First-principles data

rhombohedral ZnSnS3 (R-3) | SevenNet-0 (machine-learned potential) (remark: doubtful: it relaxed to a cell whose proportions differ from the given one's by over 8%) | minimum optical phonon frequency ω_min at the Γ point (imaginary modes negative): 57.26 cm⁻¹
hexagonal TaMoRu3Ag3 (P-6m2) | DFT-PBEsol | minimum optical phonon frequency ω_min at the Γ point (imaginary modes negative): -68.26 cm⁻¹
CsHF2 (R-3m) | DFT (r2SCAN) | minimum optical phonon frequency ω_min at the Γ point (imaginary modes negative): 85.23 cm⁻¹ | average ε_∞: 1.789 | zero-frequency electronic refractive index (directional average): 1.338 | optical birefringence (extraordinary minus ordinary): 0.020
TiRuRh2 (P4/mmm) | hybrid DFT (HSE06) | minimum optical phonon frequency ω_min at the Γ point (imaginary modes negative): 149.9 cm⁻¹
hexagonal TiSe (P63/mmc) | HISS | minimum optical phonon frequency ω_min at the Γ point (imaginary modes negative): 175.5 cm⁻¹
triclinic ZnTlAlSe3Te (P1), ε_biax = -0.5% in the (001) plane | hybrid DFT (HSE06) | minimum optical phonon frequency ω_min at the Γ point (imaginary modes negative): 57.87 cm⁻¹
monoclinic ordered TaSe0.75S1.25 (Cm) | r2SCAN+D3(BJ) | minimum optical phonon frequency ω_min at the Γ point (imaginary modes negative): 88.91 cm⁻¹
orthorhombic YInO3 | CHGNet 0.3.0+D3(BJ) (machine-learned potential) | minimum optical phonon frequency ω_min at the Γ point (imaginary modes negative): 55.74 cm⁻¹
monoclinic ordered Ge0.625Si0.375 (Pm), ε_biax = +3.6% in the (001) plane | DFT (r2SCAN) | minimum optical phonon frequency ω_min at the Γ point (imaginary modes negative): 72.35 cm⁻¹
hexagonal Hf4SnPN2 (P-6m2) | MACE-MPA-0 (machine-learned potential) | minimum optical phonon frequency ω_min at the Γ point (imaginary modes negative): 53.76 cm⁻¹
hexagonal MoAlB4 (P6/mmm) | MACE-MPA-0 (machine-learned potential) | minimum optical phonon frequency ω_min at the Γ point (imaginary modes negative): 154.6 cm⁻¹
MgHfAg4 (Cmmm) | hybrid DFT (HSE06) | minimum optical phonon frequency ω_min at the Γ point (imaginary modes negative): 32.96 cm⁻¹
tetragonal W2NbAl (P42/mmc) | PET-OMAD-S (machine-learned potential) | minimum optical phonon frequency ω_min at the Γ point (imaginary modes negative): 105.5 cm⁻¹
monoclinic TaMoPd10 (C2/m) | PET-OMat-S (machine-learned potential) | minimum optical phonon frequency ω_min at the Γ point (imaginary modes negative): 69.49 cm⁻¹
orthorhombic Ru2AuAl3 (Cmmm) | DFT-PBEsol | minimum optical phonon frequency ω_min at the Γ point (imaginary modes negative): 104.4 cm⁻¹ | electron-phonon coupling strength λ: 0.100 | mean free path of electrons at 300 K: 43.68 nm
tetragonal TiSiO4 (I-4) | rigid-ion Morse (force field) | minimum optical phonon frequency ω_min at the Γ point (imaginary modes negative): 80.28 cm⁻¹
tetragonal SnGeSeTe (P4mm) | DFT-PBEsol | minimum optical phonon frequency ω_min at the Γ point (imaginary modes negative): 34.86 cm⁻¹
tetragonal LaPt2Al2 (P4/mmm), in the LaPt2Zn2 lattice | hybrid DFT (HSE06) | minimum optical phonon frequency ω_min at the Γ point (imaginary modes negative): 92.53 cm⁻¹
trigonal In3AlP2Sb2 (P3m1) | hybrid DFT (HSE06) | minimum optical phonon frequency ω_min at the Γ point (imaginary modes negative): 29.29 cm⁻¹
monoclinic RbAg2AuS2 (C2/m), ε_biax = -1.6% in the (010) plane | DFT-PBEsol | minimum optical phonon frequency ω_min at the Γ point (imaginary modes negative): 49.65 cm⁻¹ | average ε_∞: 5.864 | zero-frequency electronic refractive index (directional average): 2.422
monoclinic TaNbMoSi6 (P2) | DFT-PBEsol | minimum optical phonon frequency ω_min at the Γ point (imaginary modes negative): 140.0 cm⁻¹ | electron-phonon coupling strength λ: 0.303 | mean free path of electrons at 300 K: 7.267 nm
cubic Li9NSe3 (Pm-3m) | DFT-PBEsol | minimum optical phonon frequency ω_min at the Γ point (imaginary modes negative): 126.4 cm⁻¹ | average ε_∞: 5.014 | direction-averaged lattice contribution to the thermal conductivity at 300 K: 2.946 W/(m K) | isotropic average of the lattice thermal conductivity tensor at 300 K in the absence of isotopic disorder: 2.975 W/(m K) | zero-frequency electronic refractive index (directional average): 2.239 | optical birefringence (extraordinary minus ordinary): 0.000
tetragonal Mg3BN3 (P4/mmm), uniaxially strained by +1.2% along [110] | DFT-PBEsol | minimum optical phonon frequency ω_min at the Γ point (imaginary modes negative): 142.1 cm⁻¹ | direction-averaged lattice contribution to the thermal conductivity at 300 K: 14.10 W/(m K) | κ_ph(300 K) perpendicular to the c axis: 16.41 W/(m K) | c-axis component of the lattice thermal conductivity tensor at 300 K: 9.476 W/(m K) | isotropic average of the lattice thermal conductivity tensor at 300 K in the absence of isotopic disorder: 14.45 W/(m K)
trigonal InAl5As3P3 (P3m1), ε_biax = -2% in the (0001) plane | PET-OMAD-S (machine-learned potential) | minimum optical phonon frequency ω_min at the Γ point (imaginary modes negative): 33.59 cm⁻¹